We ran HSE06+D3 on a sheet of LuInI6 [C2] (1 layer) and found that its cleaving energy is 0.12 J/m².
When a sheet of triclinic CuC4NH3I [#2] (1 monolayer) is calculated with rev-vdW-DF2, the cleaving energy is 0.25 J/m².
When a sheet of orthorhombic ordered SnS0.5Se0.5 [#26] (4-layer slab) is calculated with DFT-LDA, the cleaving energy is 0.42 J/m².
We ran r2SCAN+D3(BJ) on a sheet of monoclinic ordered MoSe1.8Te0.2 [#8] (1 monolayer) and found that its cleaving energy is 0.43 J/m².
When a sheet of rhombohedral Cr2Ta2O11 [#166] (1 monolayer) is calculated with r2SCAN+D3(BJ), the cleaving energy is 0.38 J/m².
We ran r2SCAN+D3(BJ) on a sheet of Y2CI2 [P-3m1] (3 layers) and found that its cleaving energy is 0.28 J/m².
When a sheet of rhombohedral CdI2 [#166] (3-layer slab) is calculated with rVV10, the cleaving energy is 0.29 J/m².
We ran rVV10 on a sheet of monoclinic V2Se3 [#12] (1 monolayer) and found that its cleaving energy is 0.46 J/m².
When a sheet of triclinic NbSe2IBr [#2] (1 monolayer) is calculated with r2SCAN+D3(BJ), the cleaving energy is 0.27 J/m².
When a sheet of PoHgSe2 [C2/m] (3 layers) is calculated with rVV10, the cleaving energy is 0.60 J/m².
When a sheet of monoclinic PdTaTe2 [#14] (2-layer slab) is calculated with r2SCAN+D3(BJ), the cleaving energy is 0.51 J/m².
We ran r2SCAN+D3(BJ) on a sheet of ZrSnSe4 [P21/m] (2 layers) and found that its cleaving energy is 0.34 J/m².
When a sheet of monoclinic BiSb5SeTe8 [#8] (2-layer slab) is calculated with rVV10, the cleaving energy is 0.40 J/m².
When a sheet of TaMoS3Se [Cm] (1 layer) is calculated with rVV10, the cleaving energy is 0.49 J/m².
When a sheet of GaSe [C2/m] (2 layers) is calculated with r2SCAN+D3(BJ), the cleaving energy is 0.27 J/m².
When a sheet of monoclinic TaHfSSe3 [#6] (2-layer slab) is calculated with r2SCAN+D3(BJ), the cleaving energy is 0.41 J/m².